First-principles data

Crystal	Space group	Case	Functional	Valence band maximum below the vacuum level [eV]
β-LaSc3(BO3)4	-	(10-11) slab, terminated by O over O and B, from the bulk band edges	r²SCAN	6.8
tetragonal CuBe2GaS4	I-42m	(110) slab, terminated by CuGaS2 over Be2S2, from the bulk band edges	HSE06	6.1
ordered inverse spinel Mg2TiO4	-	(100) slab, terminated by 2 O over 2 Ti, from the bulk band edges	HSE06	8.1
Ag3VSe3S	R3m	(10-11) surface, ending in half a plane of Ag over 2 Se, from the bulk band edges	r2SCAN+rVV10	4.5
quartz-type GeO2	-	(01-11) slab, terminated by O over GeO, from the bulk band edges	HSE06	11.1
Lu2Si2O7	P43212	(101) surface, ending in O over O, from the bulk band edges	HSE06	8.5
trigonal ScSiTe3	P-31m	(0001) slab, terminated by 3 Te over Si, from the bulk band edges	HSE06	5.8
tetragonal Ba2CuSi2O7	P-42_1m	(001) slab, terminated by 2 Ba over 2 O, from the bulk band edges	r²SCAN	2.5
monoclinic Cu2GeS3	Cc	(11-1) slab, terminated by 2 S over 2 Cu, from the bulk band edges	HSE06	5.5
SrYAgTe3	Cmcm	(011) surface, ending in Ag over Te, from the bulk band edges	r2SCAN+rVV10	5.3
Ba2GdNbO6	I4/m	(001) surface, ending in GdNbO4 over O, from the bulk band edges	r²SCAN	5.3
β-BiFeO3	Pnma	(010) slab, terminated by half a plane of BiO over O, from the bulk band edges	r2SCAN+U	5.3
BiGeTe3	P-31m	(0001) surface, ending in 3 Te over Ge, from the bulk band edges	r2SCAN+rVV10	5.0
triclinic Sr4Hf3SnO12	P-1	(010) slab, terminated by 2 O over Sr2HfSnO2, from the bulk band edges	HSE06	7.4
monoclinic EuAl3(BO3)4	C2	(100) slab, terminated by O over half a plane of O, AlB, half a plane of O and O, from the bulk band edges	r²SCAN	6.8
triclinic BiRuO5	P1	(001) slab, terminated by O over O and O, from the bulk band edges	r2SCAN+rVV10	6.9
tetragonal HfTi2Pd4Sb4	I-42m	(101) slab, terminated by Sb over Pd, from the bulk band edges	HSE06	5.0
monoclinic Sr8RhSi2O14	C2	(001) slab, terminated by SrO over O, from the bulk band edges	r²SCAN	3.4
monoclinic SrCaSiO4	P2_1/m	(001) slab, terminated by Sr over O, from the bulk band edges	r²SCAN	3.9
tetragonal AgGaGeSe4	I-4	(001) slab, terminated by Ge over 2 Se, from the bulk band edges	r2SCAN+rVV10	5.7
BaSnO2	P21/c	(010) surface, ending in BaSnO over O, from the bulk band edges	HSE06	3.8
hexagonal PuCl3	P6_3/m	(10-10) slab, terminated by Cl over Cl and Pu, from the bulk band edges	HSE06	7.7
monoclinic HgWO4	C2/c	(111) slab, terminated by O over O and O, from the bulk band edges	HSE06	8.3
CdI2-type MgI2	-	(10-11) slab, terminated by I over Mg, from the bulk band edges	r2SCAN+rVV10	7.1
rhombohedral Ag3NSeO3	R3c	(11-20) slab, terminated by Ag over O, from the bulk band edges	HSE06	6.0
Sr2Fe2OSe2F2	I4/mmm	(101) surface, ending in FeO over Sr, from the bulk band edges	r²SCAN	3.2
YAB (YAl3(BO3)4)	R32	(11-23) slab, terminated by 2 O (out of 3 O) over B, Al (out of Al2BO), half a plane of O, half a plane of O, Al, half a plane of B, O (out of YO), half a plane of O and 3 O, from the bulk band edges	HSE06	8.6
orthorhombic Mg6Ge2Si	Immm	(001) slab, terminated by half a plane of Mg2Si over Mg2Ge, from the bulk band edges	HSE06	3.9
ZnBe3O4	I-42m	(103) surface, ending in half a plane of O over Zn, from the bulk band edges	HSE06	7.6
tetragonal Ag2InGaTe4	I-4	(110) slab, terminated by AgGaTe2 over Te, from the bulk band edges	r2SCAN+rVV10	5.2
γ-MnP4	-	(110) slab, terminated by half a plane of P over P and MnP, from the bulk band edges	HSE06	5.5
triclinic Ba3Mo2O2(PO4)4	P-1	(010) slab, terminated by O over O and Ba2O2, from the bulk band edges	HSE06	5.6